Computed values

Within r²SCAN with a full core hole, an O atom (neighbours Zn at 1.93 Å (which has 4 O), In at 2.07 Å (6 O), In at 2.10 Å (5 O)) in amorphous indium zinc oxide with an atomic In:Zn ratio of 5:1 (quenched structure 6, no defects, broadening of 1 eV, energy axis shifted so the ZnO peak matches experiment) (remark: such values missed their lab check; a learned potential made the glass) is found to have an onset of the O K-edge absorption (where the cross-section reaches 0.25 Mb) of 531.14 eV, a centroid of the O K-edge absorption (over 528 to 548 eV) of 538.47 eV, a peak energy of the O K-edge absorption (1st of 4 peaks) of 533.2 eV, a peak energy of the O K-edge absorption (2nd of 4 peaks) of 539.6 eV, a peak energy of the O K-edge absorption (3rd of 4 peaks) of 541.5 eV and a peak energy of the O K-edge absorption (4th of 4 peaks) of 545.1 eV. An O atom (neighbours Ga at 1.86 Å (which has 4 O), In at 2.25 Å (4 O), Zn at 2.25 Å (4 O), In at 2.29 Å (6 O); 2.45 Å from the defect) at an O vacancy (charge 0; the missing O was bonded to 1 In, 1 Ga and 1 Zn; nearest metals Ga at 1.5 Å, In at 1.7 Å, Zn at 2.0 Å, Ga at 3.1 Å and Zn at 3.5 Å) in amorphous In-Ga-Zn oxide (In:Ga:Zn = 2:1:1) (1 eV broadening, energy scale calibrated to ZnO's measured peak) was studied in r²SCAN with half a core hole (remark: such values missed their lab check; a learned potential made the glass), where its onset of the O K-edge absorption (where the cross-section reaches 0.25 Mb) equals 531.65 eV, its centroid of the O K-edge absorption (over 528 to 548 eV) equals 538.33 eV, its peak energy of the O K-edge absorption (1st of 3 peaks) equals 533.7 eV, its peak energy of the O K-edge absorption (2nd of 3 peaks) equals 535.3 eV and its peak energy of the O K-edge absorption (3rd of 3 peaks) equals 539.6 eV.